{"compound": "tetragonal Ga6NbTi", "space_group": "P4/mmm, #123", "method": "DFT-PBEsol", "N(E) within ~0.4 eV of E_F [states/eV per atom]": 0.259}
{"compound": "tetragonal Zn4SrGe3", "space_group": "P4/mmm, #123", "system": "neutral Zn self-interstitial, 32-atom host supercell, chemical potentials taken from the elemental phases", "method": "mBEEF", "remark": "doubtful: it includes the strain energy of another functional's geometry", "formation energy [eV]": 1.28}
{"compound": "La2AsSe", "space_group": "Pmmn", "system": "Sb substituting for As, 1 in 8", "method": "DFT-PBEsol", "N(E) within ~0.4 eV of E_F [states/eV per atom]": 0.402}
{"compound": "Rh2ZnB", "space_group": "Cmcm", "system": "(110) surface, 5.6 Å film", "method": "HISS", "N(E) within ~0.2 eV of E_F [states/eV per atom]": 0.289}
{"compound": "monoclinic La2Se3", "space_group": "P21/m, #11", "system": "neutral La self-interstitial, in the selenium-rich limit, using a cell of 30 atoms", "method": "SevenNet-0 (machine-learned potential)", "formation energy [eV]": 3.67}
{"compound": "tetragonal NpS2", "space_group": "P4/nmm, #129", "system": "P-on-S substitution (8-fold site), substituted fraction x = 1/16", "method": "DFT-PBEsol", "N(E) within ~0.4 eV of E_F [states/eV per atom]": 1.835, "spin polarization ratio near the Fermi energy [%]": 89.63, "net spin magnetisation per cell [μ_B]": 28.84, "maximum local spin moment [μ_B]": 3.289}
{"compound": "Zr2Co2Sn", "space_group": "Cmmm", "system": "(100) surface, 3.9 Å film", "method": "DFT-PBEsol", "surface energy γ [J/m^2]": 1.92}
{"compound": "SrHfP2", "space_group": "R3m", "system": "(11-20) surface, 11.5 Å film", "method": "r2SCAN+SOC", "electron affinity χ [eV]": 3.25}
{"compound": "GaAl6P4As3", "space_group": "R3m", "system": "neutral Ga-on-P antisite (site 4 of 4), 42-atom cell", "method": "PBEsol+D3(BJ)", "remark": "doubtful: the moment doesn't fit the electron count, so bands are partly filled on this k-mesh", "net spin magnetisation per cell [μ_B]": 1.75, "maximum local spin moment [μ_B]": 0.220}
{"compound": "orthorhombic WUB4", "space_group": "Cmmm, #65", "system": "neutral O interstitial defect, 24-atom host supercell, chemical potentials taken from the elemental phases", "method": "DFT (LDA)", "remark": "doubtful: it includes the strain energy of another functional's geometry", "formation energy [eV]": -0.76}
{"compound": "tetragonal ordered Zr0.5Ti0.5N(001)", "space_group": "I41/amd, #141", "system": "8.8 Å thick film", "method": "DFT-HSE06", "N(E) within ~0.2 eV of E_F [states/eV per atom]": 0.383}
{"compound": "MgSiPAs", "space_group": "Cc", "system": "(010) surface, 4.1 Å film", "method": "DFT (LDA)", "remark": "doubtful: it includes the strain energy of another functional's geometry", "surface energy γ [J/m^2]": 0.75}
{"compound": "orthorhombic SnAgNi2", "space_group": "Ama2, #40", "method": "DFT-HSE06", "N(E) within ~0.2 eV of E_F [states/eV per atom]": 0.437}
{"compound": "orthorhombic Ta3B4", "space_group": "Immm, #71", "method": "r2SCAN+rVV10", "N(E) within ~0.4 eV of E_F [states/eV per atom]": 0.258}
{"compound": "hexagonal GaNbTiC", "space_group": "P63mc, #186", "system": "Al-on-Ga substitution, 12.5% Al-doped", "method": "DFT-HSE06", "N(E) within ~0.4 eV of E_F [states/eV per atom]": 0.244}
{"compound": "orthorhombic Al3PtTi2(100)", "space_group": "Cmmm, #65", "system": "9.5 Å thick film", "method": "DFT-PBEsol", "work function Φ [eV]": 4.10}